formula; symmetry; case; functional; remark; result
gas-phase reaction Mo(CO)5 + Si(OH)(OSiH3)3 → MoH(OSi(OSiH3)3)(CO)5; -; "second reactant: a molecular model of a lone silanol; surface modeled: silica"; ωB97X-D3(BJ); the product's new H bridges the metal and a ligand's carbon; "reaction entropy at 298 K and 1 bar -194.1 J/(mol K); zero-point contribution to the reaction enthalpy -3.7 kJ/mol"
the gas-phase ion-pair formation e⁻ + CHBr2 → CHBr⁺ + Br⁻ + e⁻; -; -; r²SCAN-D4//ωB97X-D3(BJ); not checked against measurements; thermochemical threshold energy at 0 K 8.76 eV
amorphous Si3N4 with 4.3 NH2 and 4.3 NH per nm²; -; reaction NH2* + Hthd → thd* + NH3 (Hthd = 2,2,6,6-tetramethyl-3,5-heptanedione (enol)), 2.33 nm² cell, gas at 10 Pa; transition-state theory on optB88-vdW//r²SCAN+rVV10; "r2SCAN+rVV10 missed its lab check on sticking probabilities; a higher saddle may lie on the way; an upper limit; its edge-sharing tetrahedra may be unusually reactive; one patch of a glass that a learned potential made; the slab has a lower form"; "Arrhenius activation energy of the reaction from the adsorbed state (250 °C) 0.98 eV; log10 of the rate constant of the reaction from the adsorbed state in s⁻¹ (250 °C) 2.2; log10 of the reaction probability per collision (250 °C) -7.1"
perovskite SrTiO3 with 2 Sr replaced by La and 2 Ti by Al in a supercell of 8 formula units; -; one quasi-random cell, stress-free, space group Cm, pseudocubic axes a ≤ b ≤ c; PBEsol; not checked against measurements; "lattice constant a 3.854 Å; lattice constant b 3.865 Å; lattice constant c 3.865 Å; volume per formula unit 57.59 Å³; mean bond angle at the anions that join octahedra 169.0 degrees; largest deviation of a cell angle from 90° 0.1 degrees"
parallel bilayer of BN midway between Ab Bc and Ab Ca stacking; -; sites lettered from the bottom, anions in capitals; rev-vdW-DF2; "not checked against measurements; sensitive to the choice of valence shells"; "energy relative to Ab Bc stacking 4.18 meV per unit cell; interlayer spacing between the facing atomic planes 3.322 Å"
Ti(N(CH3)2)2(NH2) adsorbed on N/Ti-terminated TiN(100); -; -; rev-vdW-DF2; -; "net Bader charge on the adsorbate -0.15 e; work function change on adsorption (one adsorbate per 1.07 nm²) -0.50 eV; highest harmonic wavenumber of the adsorbate 3422 cm-1"
breakup of surface-bound COOH into surface-bound CO2 and H fragments on (021)-oriented, Si-terminated C49 TiSi2 (crystal axes chosen so that a < c < b); -; -; rev-vdW-DF2; not checked against measurements; reaction energy (each species adsorbed separately) -0.14 eV
amorphous HfO2 with 6.7×10¹⁴ OH/cm²; -; "tetrakis(dimethylamido)hafnium adsorbed on a full inhibitor layer of (diethylamino)trimethylsilane (bound by SiMe3(NEt2) + H* → SiC3H9* + C4H11N; 2.5 per nm²), 1.19 nm² cell, gas at 10 Pa"; transition-state theory on ωB97M-V//r²SCAN+rVV10; "not checked against measurements; one patch of a glass that a learned potential made; with estimated vibrations"; log10 of the equilibrium fractional coverage by the intact molecule, ignoring reactions (250 °C) -6.3
monoclinic O2Zr; P21/c; Nb substitutional on Zr (Nb_Zr); HSE06; this method missed its lab check on levels; emission width at 300 K (hole capture at charge 0) 0.67 eV
gaseous Mg(OAc); -; name: (acetato)magnesium; binary-encounter-Bethe (BEB) theory on Hartree-Fock orbitals with an ωB97M-V threshold; not checked against measurements; "peak total electron-impact ionization cross section 9.45 Å²; electron energy at the peak of the ionization cross section 76 eV"
HfO2 with the monoclinic P21/c structure, Ba acceptors on 3.12% of the cation sublattice, O-site vacancies (1.56%) providing charge compensation; -; clamped to the polar phase's (111) plane at +2% biaxial strain, in its own lowest orientation, one quasi-random Hf31BaO63 cell; LDA; not checked against measurements; "mean static permittivity (at fixed strain) 18.6; static permittivity normal to the film (at fixed strain, with its long axis at about 55° to the film's normal, its twofold axis at about 55° to the film's normal and the normal within its obtuse angle) 19.6; mean optical permittivity 5.12; lowest principal static permittivity (at fixed strain) 15.6; middle principal static permittivity (at fixed strain) 19.8; highest principal static permittivity (at fixed strain) 20.3"
gaseous TeS2; -; name: tellurium disulfide; ωB97M-V//ωB97X-D3(BJ); -; "S 3p share of the extra electron's orbital in the relaxed anion 60 %; Te 5p share of the extra electron's orbital in the relaxed anion 38 %; root-mean-square radius of the extra electron's orbital in the relaxed anion 2.1 Å"
pristine Ru(0001); -; "tricarbonyl(trimethylenemethane)ruthenium adsorbed on a full inhibitor layer of benzenethiol (bound by PhSH → C6H5* + S* + ½ H2; 1.9 per nm²), 1.57 nm² cell, gas at 10 Pa"; transition-state theory on optB88-vdW//r²SCAN+rVV10; "not checked against measurements; it binds more strongly between the inhibitors; rates may be too high at low temperature; with estimated vibrations"; log10 of the equilibrium fractional coverage by the intact molecule, ignoring reactions (250 °C) -7.6
ZrO2(-111) (monoclinic phase, bare surface); -; reaction Zr(acac)2* + Hacac(g) → Zr(acac)3* + H* (on O) at a top Zr atom (originally bonded to 6 O), 1.33 nm² cell; r²SCAN+rVV10; "not checked against measurements; a state may be metastable; crowded by its periodic images; the last uptake includes an O atom's return to its site"; reaction energy of the ligand's uptake -0.47 eV
C5Me5H adsorbed on bare Cu(111); -; coverage 1.14 per nm², intact; rev-vdW-DF2; the same calculation in r2SCAN+rVV10 missed its lab check; adsorption energy (negative if bound) -0.95 eV
Ge(100)-2×1 covered by OH and H (one each per dimer), same-side OH arrangement along the dimer row; -; reaction O-H* + WF6 → O-WF5* + HF (first ligand exchange), 1.28 nm² cell; r²SCAN+rVV10; -; length of the new W-O bond in the product 1.80 Å
rock salt Al0.67Sc0.33N with Be on 2.08% of the cation sites and O on 2.08% of the anion sites; -; stress-free, one quasi-random Al31Sc16BeN47O cell; r²SCAN+rVV10; -; volume per cation site 18.67 Å³
non-crystalline In–Ga–Zn oxide with [In]:[Ga]:[Zn] = 4:2:3; -; "O atom (bonded to 1 In, 1 Ga and 1 Zn; 3.55 Å from the defect) at an O vacancy holding two H (charge +2; as one H on metal and a hydroxyl; the missing O was bonded to 1 In, 1 Ga and 2 Zn; nearest metals Ga at 1.8 Å, Zn at 2.1 Å, In at 2.5 Å, Zn at 2.9 Å and Zn at 3.5 Å)"; r2SCAN; "not checked against measurements; a learned potential made the glass; without the cell's charged background, about 0.2 eV higher per unit of positive charge; with the core hole its sign may differ"; "initial-state O 1s binding-energy shift (relative to its element's mean in the defect-free film) 0.57 eV; initial-state O 1s binding-energy shift (relative to the same atom without the defect) 0.28 eV"
Si(100)-(2×1), with one OH and one H on each dimer, and every OH on the same side of the row; -; "C atom (in C4F5; bonded to 2 C, and to Si of the surface) of reacted hexafluorobutadiene (split into C4F5 (on Si) and F (on Si)), coverage 0.85 per nm²"; HSE06 ΔSCF on r²SCAN+rVV10 geometries; "not checked against measurements; other products may be lower"; core-level C 1s binding-energy shift (relative to C bonded to 2 C and F in gaseous C4F6) -4.83 eV
electron ionization of gaseous FeO(OH)2 with neutral loss of FeO(OH) to leave OH⁺ and 2 free electrons; -; -; PBE0-D3(BJ)//ωB97X-D3(BJ); "not checked against measurements; the double hybrid and the other functionals disagree; a ground state's spin is unsure"; thermochemical threshold energy at 0 K 15.77 eV
non-crystalline In–Ga–Zn oxide with [In]:[Ga]:[Zn] = 1:3:6; -; "O vacancy (charge +1; the missing O was bonded to 1 Ga and 3 Zn; nearest metals Ga at 1.8 Å, Zn at 1.9 Å, Zn at 2.1 Å, Zn at 2.6 Å and Zn at 3.3 Å)"; LAK on r²SCAN geometries; "not checked against measurements; a learned potential made the glass; this form is never the stable one in HSE06"; "standard deviation of the whole ESR pattern from In, Ga and H hyperfine splittings 22.4 mT; standard deviation of the whole ESR pattern from In, Ga and H hyperfine splittings (without the nucleus that adds most) 1.8 mT; participation ratio of the spin (as a share of a cell of about 150 atoms) 0.076"
zinc-blende InP; F-43m; Ga on In's site, with the pure elements as reservoirs; HSE06; not checked against measurements; "formation energy with Fermi level in mid gap -0.25 eV; most stable charge with Fermi level in mid gap 0.00 e; formation energy with Fermi level at valence band top (charge 0) -0.25 eV"
Ge-substituted Pca2₁ Hf0.5Zr0.5O2, 6.25% of cation sites; -; (111) film at -2% biaxial strain, one quasi-random Hf15Zr15Ge2O64 cell, uniform polarization reversal with oxygen crossing the cation planes, through Pbcm; r²SCAN+rVV10; not checked against measurements; "switching barrier 131.1 meV per formula unit; energy of the reversed state relative to the start, with the dopants left in place -9.2 meV per formula unit; spontaneous polarization (half the charge switched along c) 74.5 μC/cm²; spontaneous polarization (normal to the film) 44.6 μC/cm²"
the gas-phase reaction Co(tfac)2 → Co(tfac) + tfac; -; tfac: trifluoroacetylacetonato; a collision-limit estimate on r²SCAN-D4//PBE0-D3(BJ); not checked against measurements; "log10 of an upper bound on the high-pressure rate constant in s⁻¹ (200 °C) -27.6; log10 of an upper bound on the high-pressure rate constant in s⁻¹ (300 °C) -19.1; log10 of an upper bound on the high-pressure rate constant in s⁻¹ (400 °C) -13.2"